Calculated properties

baddeleyite-type HfO₂, Lu dopant on a Hf site (Lu_Hf), charge +1, spin 1, about C1 symmetry, nucleus: O with 3 Hf at 2.05 to 2.15 Å, 2.66 Å from the atom with the most spin by DD-PBE0 on HSE06 geometries (remark: a lower, rearranged state exists) -> ¹⁷O Fermi contact term -5.13 MHz, A_dip(¹⁷O) (A∥ = A_iso + 2A_dip) -5.90 MHz, net spin within the atom's Voronoi cell 0.070 electrons